RPBE on r²SCAN geometries run on rearranged form of amorphous SiO2 with F, one impact of a neutral 25 eV Xe atom, incident along the normal, on a line that passes 0.56 Å from F 1.4 Å below the top and 0.92 Å from Si 2.3 Å below the top, slab at 0 K, at the moment of the greatest force on the projectile (remark: not checked against measurements; one trajectory, not a mean; a learned potential made the glass) finished: potential energy (relative to the slab at rest and the projectile far away) = 4.83 eV
r²SCAN+rVV10 on r²SCAN geometries run on bare a-Al2O3 surface, one impact of a neutral 15 eV Ar atom, normal incidence (polar angle 0°), impact parameter 0.1 Å to the highest atom (O), 0.10 Å to top O and 1.49 Å to Al 0.5 Å below the top, slab temperature 0 K, at the force maximum on the projectile (remark: not checked against measurements; one trajectory, not a mean; a learned potential made the glass) finished: potential energy (relative to the slab at rest and the projectile far away) = 5.37 eV
DFT (r2SCAN) run on restructured variant of non-crystalline Si3N4 carrying both NH and F, one impact of a neutral 35 eV Ar atom, normal incidence at 0 K, aimed 0.1 Å off the highest Si, the path missing an F 0.6 Å above the top by 0.69 Å and an Si 0.8 Å below the top by 0.10 Å, when the force on the projectile is largest (remark: not checked against measurements; one trajectory, not a mean; a learned potential made the glass) finished: potential energy (relative to the slab at rest and the projectile far away) = 10.57 eV
HSE06 on r²SCAN geometries run on bare Si(100), with buckled dimers (p(2×2)), one impact of a neutral 25 eV Ar atom, incident at 55° from the normal, on a line that passes 0.80 Å from Si at the top and 1.31 Å from Si 1.4 Å below the top, slab at 0 K, at the moment of the greatest force on the projectile (remark: not checked against measurements; one trajectory, not a mean) finished: potential energy (relative to the slab at rest and the projectile far away) = 7.14 eV
HSE06 on r²SCAN geometries run on m-HfO2(-111) fluorinated to 18.3 F atoms/nm², one impact of a neutral 75 eV Ar atom, incident along the normal, aimed at a point 0.1 Å from the middle of the widest gap between the top atoms, on a line that passes 1.73 Å from F 1.0 Å above the top and 1.85 Å from F 0.3 Å above the top, slab at 0 K, at the moment of the greatest force on the projectile (remark: not checked against measurements; one trajectory, not a mean) finished: potential energy (relative to the slab at rest and the projectile far away) = 54.27 eV
PBEsol on r²SCAN geometries run on p(2×2)-reconstructed clean Ge(100) with buckled dimers, one impact of a neutral 15 eV Ar atom, normally incident on a substrate at 0 K, aimed 0.1 Å off the outermost germanium atom, along a line 0.10 Å from top-layer germanium and 1.87 Å from germanium 1.6 Å beneath the top, when the projectile experiences its largest force (remark: not checked against measurements; one trajectory, not a mean) finished: potential energy (relative to the slab at rest and the projectile far away) = 8.87 eV
RPBE on r²SCAN geometries run on bare a-InGaZnO4 surface, one impact of a neutral 5 eV F atom, θ = 0°, aim point 0.1 Å from the topmost In atom, impact parameters 1.69 Å to O at the top and 0.10 Å to In at 1.2 Å below the top, T = 0 K, at peak force on the projectile (remark: not checked against measurements; one trajectory, not a mean; a learned potential made the glass) finished: potential energy (relative to the slab at rest and the projectile far away) = 4.05 eV
r²SCAN+rVV10 on r²SCAN geometries run on free monolayer of h-BN, one impact of a neutral 25 eV Cl atom, incident along the normal, on a line that passes 0.71 Å from B at the top and 0.73 Å from N at the top, slab at 0 K, at the moment of the greatest force on the projectile (remark: not checked against measurements; one trajectory, not a mean) finished: potential energy (relative to the slab at rest and the projectile far away) = 11.64 eV
DFT (r2SCAN) run on bare MgO(100), one impact of a neutral 25 eV H atom, incident along the normal, aimed at a point 0.1 Å from the highest Mg atom, on a line that passes 0.10 Å from Mg at the top and 0.09 Å from O 2.1 Å below the top, slab at 0 K, at the moment of the greatest force on the projectile (remark: not checked against measurements; the pseudopotentials make the closest collision's repulsion too high; one trajectory, not a mean) finished: potential energy (relative to the slab at rest and the projectile far away) = 23.61 eV
r²SCAN+rVV10 on r²SCAN geometries run on clean TiN(100) surface, one impact of a neutral 35 eV Ar atom, incidence along the surface normal, lateral distance 1.08 Å to an N at the top and 1.12 Å to a Ti 0.2 Å below the top, slab temperature 0 K, at peak projectile force (remark: not checked against measurements; one trajectory, not a mean) finished: potential energy (relative to the slab at rest and the projectile far away) = 17.75 eV
DFT (r2SCAN) run on clean Mo(110), one impact of a neutral 50 eV Ar atom, normally incident on a substrate at 0 K, aimed 0.1 Å off the outermost molybdenum atom, along a line 0.10 Å from top-layer molybdenum and 1.47 Å from molybdenum 2.1 Å beneath the top, when the projectile experiences its largest force (remark: not checked against measurements; one trajectory, not a mean) finished: potential energy (relative to the slab at rest and the projectile far away) = 36.24 eV
DFT (r2SCAN) run on clean Cu(111), one impact of a neutral 5 eV O atom, 0° incidence along the surface normal, b = 0.71 Å and b = 1.90 Å for two top-layer Cu atoms, Ts = 0 K, when the projectile feels the largest force (remark: not checked against measurements; one trajectory, not a mean) finished: potential energy (relative to the slab at rest and the projectile far away) = 1.11 eV
DFT (r2SCAN) run on monolayer MoS2, one impact of a neutral 25 eV Ar atom, normal incidence (polar angle 0°), impact parameter 0.1 Å to the highest atom (S), 0.10 Å to top S and 1.73 Å to Mo 1.6 Å below the top, slab temperature 0 K, at the force maximum on the projectile (remark: not checked against measurements; one trajectory, not a mean) finished: potential energy (relative to the slab at rest and the projectile far away) = 12.48 eV